Computed values

With PBEsol, we obtain for CdZn<sub>3</sub>Te<sub>4</sub> [P1] a computed widest gap near the Fermi level of 0.964 eV and a computed gap between filled and empty levels of 0.964 eV.